DFT results

With r2SCAN meta-GGA, we obtain for an In atom (bonded to 6 O at 2.12 to 2.28 Å) in amorphous In-Zn oxide (In:Zn = 5:1) (defect-free, quenched sample 2) (remark: such values missed their lab check, which had only other elements; a learned potential made the glass) a ¹¹⁵In NQCC (C_Q) of 193 MHz and a quadrupolar asymmetry parameter η_Q of 0.81.
Calculations on an In atom (bonded to 5 O at 2.01 to 2.35 Å) in non-crystalline InGaZnO4 formed by cooling at 3 kelvin per picosecond (defect-free, quenched sample 7) with LAK on r2SCAN geometries (remark: such values missed their lab check, which had only other elements; a learned potential made the glass) yield a ¹¹⁵In NQCC (C_Q) of -315 MHz.
Calculations on an In atom (bonded to 4 O; 3.79 Å from the defect) at interstitial H (charge -1; as a hydroxyl; nearest metals In at 2.6 Å, In at 2.6 Å, In at 3.2 Å, Ga at 3.3 Å and Zn at 3.7 Å) in In-Ga-Zn oxide (amorphous, 3:1:1 metal atomic ratio) with LAK on r2SCAN geometries (remark: such values missed their lab check, which had only other elements; a learned potential made the glass; metals trap two of the electrons, and in HSE06 such forms are almost never as stable as charge +1) yield a ¹¹⁵In NQCC (C_Q) of 197 MHz.
Calculations on an In atom (bonded to 5 O at 2.06 to 2.13 Å) in In-Ga-Zn oxide (amorphous, 10:1:1 metal atomic ratio) (defect-free, quenched sample 1) with HSE06 on r2SCAN geometries (remark: such values missed their lab check, which had only other elements; a learned potential made the glass) yield a ¹¹⁵In NQCC (C_Q) of 266 MHz.
Calculations on an In atom (bonded to 6 O at 2.10 to 2.33 Å) in In-Ga-Zn oxide (amorphous, 2:2:1 metal atomic ratio) (defect-free, quenched sample 3) with LAK on r2SCAN geometries (remark: such values missed their lab check, which had only other elements; a learned potential made the glass) yield a ¹¹⁵In NQCC (C_Q) of -151 MHz.
Calculations on an In atom (bonded to 6 O; to 5 O without the defect; 3.40 Å from the defect) at interstitial H (charge -1; as H on metal; nearest metals In at 1.8 Å, Ga at 2.0 Å, Ga at 2.6 Å, Zn at 2.8 Å and In at 3.4 Å) in In-Ga-Zn oxide (amorphous, 5:1:3 metal atomic ratio) with r2SCAN meta-GGA (remark: such values missed their lab check, which had only other elements; a learned potential made the glass; usually not the lowest form at this charge) yield a ¹¹⁵In NQCC (C_Q) of 250 MHz and a quadrupolar asymmetry parameter η_Q of 0.88.
Calculations on an In atom (bonded to 6 O; 2.61 Å from the defect) at interstitial H (charge +1; as a hydroxyl; nearest metals Zn at 2.4 Å, Ga at 2.5 Å, In at 2.6 Å, In at 2.9 Å and Ga at 3.0 Å) in In-Ga-Zn oxide (amorphous, 3:2:1 metal atomic ratio) with LAK on r2SCAN geometries (remark: such values missed their lab check, which had only other elements; a learned potential made the glass) yield a ¹¹⁵In NQCC (C_Q) of -142 MHz.
With r2SCAN meta-GGA, we obtain for an In atom (bonded to 5 O; 2.89 Å from the defect) at an O vacancy holding two H (charge 0; as two H on metals; the missing O was bonded to 1 Ga and 3 Zn; nearest metals Zn at 2.0 Å, Zn at 2.1 Å, Ga at 2.6 Å, Zn at 2.8 Å and Zn at 3.3 Å) in In-Ga-Zn oxide (amorphous, 1:3:6 metal atomic ratio) (remark: such values missed their lab check, which had only other elements; a learned potential made the glass) a ¹¹⁵In NQCC (C_Q) of -237 MHz and a quadrupolar asymmetry parameter η_Q of 0.89.